We ran PBEsol on HSE06 geometries on fluorine on the oxygen site paired with aluminum on the silicon site (F_{O}–Al_{Si}) in hafnon (HfSiO₄) (charge -1, spin 1/2, about Cs symmetry, nucleus: Si with 4 O at 1.60 to 1.63 Å, 3.64 Å from the atom with the most spin, mean of 2 alike) (remark: this charge is never the stable one; the isotropic part lacks core polarization) and found that its isotropic ²⁹Si hyperfine parameter A_iso is -1.26 MHz and its axial component b of the ²⁹Si hyperfine tensor (A∥ = a + 2b) is -1.17 MHz.

When an O atom (bonded to 3 In and 1 Zn; 3.19 Å from the defect) at an O vacancy (charge +2; the missing O was bonded to 4 In; nearest metals In at 2.3 Å, In at 2.5 Å, In at 2.6 Å, In at 2.9 Å and In at 3.2 Å) in amorphous In-Ga-Zn oxide (In:Ga:Zn = 3:2:1) is calculated with HSE06 on r²SCAN geometries (remark: such values missed their lab check; a learned potential made the glass; the sign means little, as η is near 1), the C_Q(¹⁷O) is -2.58 MHz.

When copper diffusing by the vacancy mechanism in zirconium silicide ZrSi₂ (Cmcm) (replacing Si, paired with a vacancy on the Si sublattice, axis lengths c < a < b, element-rich limits from the pure elements or spontaneous vacancy formation, ignoring other compounds) is calculated with PBEsol on r²SCAN geometries (remark: the same calculation in r2SCAN missed its lab check; diffusion in real samples may be far faster), the Zr-rich activation energy for diffusion via equilibrium vacancies is 1.49 eV and the Si-rich activation energy for diffusion via equilibrium vacancies is 2.62 eV.

We ran r²SCAN+rVV10 on the etch step *OH + *OH → *O + H2O(g) (H2O forming from OH and a neighbouring OH; once the site has reacted with 2 HF) on HfO₂(1̄11) (monoclinic phase, bare surface) (periodic surface cell, 1.31 nm² in area) (remark: not checked against measurements; other bonds change too; the initial surface may have a lower form; the reference surface relaxed to a lower form) and found that its overall reaction energy to the desorbed products is 3.15 eV and its ΔEr to the separated products at the best site found is 1.56 eV.

We ran G0W0@ωB97X-D3(BJ)//ωB97X-D3(BJ) on gaseous Rh(NH2) (name: amidorhodium) (remark: not checked against measurements) and found that its binding energy of occupied level 7, counted from the highest, with levels of like energy grouped is 8.9 eV, its binding energy of occupied level 8, counted from the highest, with levels of like energy grouped is 9.0 eV, its binding energy of occupied level 9, counted from the highest, with levels of like energy grouped is 10.8 eV, its binding energy of occupied level 10, counted from the highest, with levels of like energy grouped is 12.8 eV, its binding energy of occupied level 11, counted from the highest, with levels of like energy grouped is 13.3 eV and its binding energy of occupied level 12, counted from the highest, with levels of like energy grouped is 15.7 eV.

When the aqueous conversion of [TeO(C3H3O4)2(OH)3]⁻ (octahedral, singlet, ligand bound by 2 carboxyl O, protonated at carboxyl O ×2) to [Te(C3H2O4)(C3H3O4)(OH)4]⁻ (octahedral, singlet, ligand bound by 2 carboxyl O, protonated at carboxyl O) (balanced by liquid water; ligand, in any protonation state: malonate) is calculated with LC-ωPBE-D3(BJ)/SMD//B3LYP-D4 with no outer waters (remark: not checked against measurements), the ΔG° at 25 °C is 11.2 kJ mol⁻¹.

When a free-standing (001) film of 6 cation layers cut from tetragonal (P42/nmc) Hf0.5Zr0.5O2 (indexed on a 3.6 × 3.6 × 5.2 Å cell, Hf and Zr in alternate planes, at +1.5% biaxial strain, bare) is calculated with HSE06 on r²SCAN+rVV10 geometries (remark: not checked against measurements; it may have no barrier to the lower form; only metastable; the k-mesh can miss a band edge), the electron affinity from the bulk CBM, averaged over both surfaces is 3.02 eV.

When Co(iPr-amd)2 adsorbed on Si-terminated CoSi2(111) precovered with 4.0 CH3 per nm² (1.49 nm² cell, iPr-amd: N,N'-diisopropylacetamidinate) is calculated with optB88-vdW//rev-vdW-DF2 (remark: the same calculation in rev-vdW-DF2 missed its lab check on clean surfaces), the adsorption energy, with more negative values meaning stronger binding is -1.71 eV.

We ran r²SCAN on an unrelaxed geometry taken from a crystal on gaseous Ni(C12H15N2Si)2 (C12H15N2Si has SMILES C[Si](C)(C)[N-]c1cccc2cccnc12) (derived from the crystal (space group C2/c, 4 formula units per primitive cell)) and found that its ΔE(S = 1 → S = 0) is 110 kJ mol⁻¹.

We ran r²SCAN with semicore states on an O atom (bonded to 1 Ga and 2 Zn at 1.82 to 2.05 Å) in amorphous Ga-Zn-O with Ga:Zn = 1:5 (melt-quench model no. 5, without defects) (remark: such values missed their lab check; a learned potential made the glass) and found that its C_Q(¹⁷O) is 5.43 MHz.

We ran DFT-r2SCAN on S on O's site next to Sn on Si's site in α-quartz SiO2 (P3221) (net spin 0 μB at charge 0 and 1 μB at charge -1) (remark: one vibration describes it poorly; such values missed their lab check) and found that its SHR in charge state 0, from the geometry of charge state -1 is 78, its ħΩ (charge 0, 0/-1 configuration coordinate) is 19 meV, its SHR in charge state -1, from the geometry of charge state 0 is 57, its ħΩ (charge -1, 0/-1 configuration coordinate) is 24 meV and its emission linewidth at 0 K for hole capture by the -1 charge state is 0.59 eV.

When the tetragonal P42/nmc phase of ZrO₂ with selenium on 3.12% of the anion sites (relaxed lattice, Zr₃₂O₆₂Se₂ simulation cell) is calculated with r²SCAN+rVV10 (remark: the tetragonal cell is distorted, and is tetragonal only on average; the cell is held, and may deform if free), the ω_eff of the polar phonons is 203 cm^-1.

We ran DFT-r2SCAN on Cl-doped InAs (F-43m, 6.25% of As sites substituted, 1.1×10²¹ cm⁻³) (periodic array of neutral dopants, at the undoped r2SCAN+rVV10 lattice, site symmetry mm2, no spin-orbit coupling) (remark: not checked against measurements; the host is distorted throughout the cell; one dopant per cell can't show mixed charge states) and found that its host-band free-carrier density normalised to the dopant density is 0.00.

We ran r²SCAN + transition-state theory with a kT/h prefactor on a Ga dangling bond (backed by three As) near the interface of Al2O3 on In0.5Ga0.5As(110) (1.2 Å into the In0.5Ga0.5As from interface 1, the upper (110) face of In0.5Ga0.5As against Al2O3, total charge 0, reaction: Ga• + NH3 → Ga-NH2 + H) (remark: one path at one site in one model; the released atom ends up bonded, not free; not checked against measurements) and found that its log10 of the forward rate constant (s⁻¹) from the ZPE-corrected barrier at 125 °C is 2.3 and its log10 of the forward rate constant (s⁻¹) from the ZPE-corrected barrier at 400 °C is 6.8.

When the etch step *OH + *OH → *O + H2O(g) (H2O forming from OH and a neighbouring OH; once the site has reacted with 2 HCl) on clean bixbyite-type Y₂O₃(111) (simulation box with 1.94 nm² in-plane area) is calculated with rev-vdW-DF2//r²SCAN+rVV10 (remark: not checked against measurements; the initial surface may have a lower form), the energy of reaction to form the isolated products is 3.26 eV and the ΔE (adsorbed products, before desorption) is 1.99 eV.

We ran LAK on r²SCAN geometries on an In atom (bonded to 6 O; 2.32 Å from the defect) at interstitial H (charge +1; as a hydroxyl; nearest metals In at 2.3 Å, In at 2.6 Å, In at 2.7 Å, In at 2.9 Å and In at 3.3 Å) in amorphous In-Ga-Zn oxide (In:Ga:Zn = 3:1:1) (remark: such values missed their lab check, which had only other elements; a learned potential made the glass; includes a lasting rearrangement of the glass) and found that its indium-115 quadrupolar coupling C_Q is -95 MHz.

We ran DD-PBE0 on HSE06 geometries on nickel on the zirconium site (Ni_{Zr}) in monoclinic ZrO₂ (P2₁/c) (charge -1, spin 1/2, about C1 symmetry, nucleus: Ni with 6 O at 1.86 to 2.19 Å, part of the defect and with the most spin) (remark: not checked against measurements) and found that its ⁶¹Ni quadrupole coupling constant is -32.5 MHz.

When the band of the Si-Cl stretch of Cl bonded to Si (one mode per cell) at the reacting site after the step SiH3Cl(g) → SiH2Cl* + H* (at neighbouring atoms of two dimers in one row (bare Si and bare Ge)) on bare Si(001)-2×1 (computational cell 2.4 nm² in area) is calculated with r²SCAN+rVV10 (remark: the product may have lower forms), the harmonic frequency is 535 cm^-1 and the vibrational wavenumber in the harmonic approximation with hydrogen exchanged for deuterium is 522 cm^-1.

When an ordered monolayer of the amine C6H7N (R-NH2 → RNH2*, R = phenyl) on clean rutile TiO₂ (110) surface (grafting density 3.49 molecules/nm², 2 per simulation cell) is calculated with rev-vdW-DF2 (remark: not checked against measurements; sensitive to the slab's thickness), the reaction energy per molecule relative to the uncoated surface and gas-phase molecules (negative = favorable) is -1.41 eV and the grafting energy per unit area from the vapour onto the ungrafted surface (negative = favourable) is -4.9 eV/nm².

We ran DD-r²SCAN on Tc on Mg's site in MgO (Fm-3m) (net spin 1 μB at charge 0 and 0 μB at charge -1) (remark: such values missed their lab check) and found that its vertical transition energy for radiative electron capture, initial charge state 0 is 0.92 eV, its vertical photoionization energy for electron emission from charge state -1 is 3.41 eV, its vertical PL energy, valence band hole captured by the defect at q = -1 is 5.21 eV and its vertical optical transition energy for hole ionization at q = 0 is 7.71 eV.

When the reaction Ni(dmap)* → Ni* + dmap* on Al-terminated Ni2Al3(10-11) (dmap: 1-dimethylamino-2-propoxide) is calculated with rev-vdW-DF2 (remark: an earlier saddle may be higher), the Ni-O bond length in the transition state (breaking bond) is 2.66 Å, the imaginary frequency of the transition state (magnitude, rigid slab) is 99 cm^-1, the Q_ads^TS (Bader, net) is -2.68 e and the ZPE correction to the forward barrier is -0.01 eV.

We ran harmonic transition-state theory on optB88-vdW//rev-vdW-DF2 on Pt(CH₃)(ads) → Pt(ads) + CH₃(ads) on Pt(111) (remark: the same calculation in rev-vdW-DF2 missed its lab check on barriers; the barrier may be far too high, as the top wasn't joined to the reactant; no saddle, as the path falls straight to the products) and found that its log10 of the rate constant of the forward reaction in s⁻¹ at 200 °C is 5.6, its log10 of the rate constant of the forward reaction in s⁻¹ at 300 °C is 6.8, its log10 of the rate constant of the forward reaction in s⁻¹ at 400 °C is 7.5 and its log10 of the reverse rate coefficient in s⁻¹ per surface site at 300 °C, for unit coverages of the reacting species is 8.7.

When interstitial F in the coincidence interface of NiSi₂(111), terminated by Si, with TiN(111), terminated by N (0.88 nm² of interface per solute atom, surface cell ratio 7:12, relative rotation 10.9°, residual TiN strain -2.8% / -2.8%) is calculated with DFT-r2SCAN (remark: this method missed its lab check; an idealized interface, with no sites tried inside the TiN; the fracture surfaces are metastable; the conductor would break within itself first), the effect of solute on work of separation, per solute atom, Rice-Wang (positive = cohesion-enhancing, negative = embrittling), NiSi₂-side fracture surface carrying the solute is -2.24 eV and the change in Griffith work of interfacial separation due to the solute, per unit area, solute on the NiSi₂ free surface after cleavage is -0.41 J m-2.

When an O atom (bonded to 2 In and 2 Zn; 3.18 Å from the defect) at an O vacancy holding one H (charge -1; as H on metal; the missing O was bonded to 1 Ga and 3 Zn; nearest metals Ga at 1.8 Å, Zn at 1.9 Å, Zn at 2.5 Å, Zn at 2.9 Å and Zn at 3.3 Å) in In-Ga-Zn oxide (amorphous, 2:1:3 metal atomic ratio) is calculated with HSE06 on r²SCAN geometries (remark: such values missed their lab check; a learned potential made the glass; it may ionize in a larger cell; metals trap two of the electrons, and in HSE06 such forms are almost never as stable as charge +1), the C_Q(¹⁷O) is 1.63 MHz.

When one yttrium atom on an unsupported 1H-phase MoTe₂ monolayer with one tellurium vacancy on the upper side is calculated with r²SCAN+rVV10 (remark: not checked against measurements; from below, a trap on the path costs more to leave; the highest hop lies on one face, not in the crossing), the ΔE‡ for downward passage through the sheet, relative to the landing site on the upper face is 3.88 eV and the Ea for penetration of the sheet from below, from the landing site is 0.52 eV.

We ran LAK on r²SCAN geometries on an O atom (bonded to 3 Ga at 1.80 to 1.88 Å) in amorphous Ga-Zn oxide (Ga:Zn = 5:1) (defect-free, quenched sample 4) (remark: such values missed their lab check; a learned potential made the glass) and found that its C_Q(¹⁷O) is 4.36 MHz.

When a Zn atom (neighbours O at 1.93, 1.94 and 2.13 Å; H at 1.68 Å; nearest metal Ga at 2.98 Å; 1.68 Å from the defect) at an O vacancy holding one H (charge +1; as H on metal; the missing O was bonded to 2 In, 1 Ga and 1 Zn; nearest metals In at 2.0 Å, Zn at 2.1 Å, In at 2.4 Å, Ga at 3.0 Å and Ga at 3.3 Å) in In-Ga-Zn oxide (amorphous, 1:3:2 metal atomic ratio) is calculated with LAK on r²SCAN geometries (remark: such values missed their lab check; a learned potential made the glass), the C_Q (e²qQ/h) of ⁶⁷Zn is 23.5 MHz and the asymmetry parameter η of the electric field gradient tensor is 0.45.

When the band of the S-H stretch of SH bonded to Ge (mixed with the S-H stretch of weakly hydrogen-bonded SH bonded to Ge; 2 modes per cell) at the reacting site before the step S-H* + Hf(NMe2)4 → S-Hf(NMe2)3* + HNMe2 on SH/H-terminated Ge(100)-(2×1) (one of each per dimer, all SH on the same side of the dimer row) (computational cell 1.3 nm² in area) is calculated with DFT-PBEsol, the avg. bond length (stretching bonds) is 1.363 Å.

When a single Ti atom adsorbed on Pd(111) is calculated with r²SCAN+rVV10 (remark: this method missed its lab check on barriers; the slab's magnetism may be an artefact), the activation energy for adatom hopping along the easiest direction is 0.160 eV.

We ran DFT-HSE06 on V_As near the interface of coherently strained In₀.₅Ga₀.₅As on InP(001) (z = 3.7 Å into In₀.₅Ga₀.₅As, with z = 0 at interface 1, site surrounded by 2 Ga and 2 In nearest neighbours) (remark: one site in one model; this method missed its lab check) and found that its A_iso(69Ga) of the atom with the highest spin population, q = -2 is 892.1 MHz.

We ran HISS on Ga on Si's site near the interface of pseudomorphic Si0.75Ge0.25 on Si(001) (2.1 Å into the Si0.75Ge0.25 from interface 1, at a site bonded to 4 Si, Fermi level at the VBM of Si0.75Ge0.25, against α-Ga and Si) (remark: one site in one model; a hybrid's energy for a metal is a doubtful reference; not checked against measurements) and found that its ΔHf (q = -1) is 0.98 eV.

We ran ωB97M-V//r²SCAN+rVV10 on the ligand transfer F* + SiBr(CH3)3 → Br* + SiF(CH3)3, which hands Br to a top Li atom (originally bonded to 5 F) on LiF (100) (periodic surface cell, 1.18 nm² in area) (remark: r2SCAN+rVV10 missed its lab check on barriers; the product has a lower form) and found that its maximum energy climb along the path through desorption, from any state to a later one is 1.68 eV.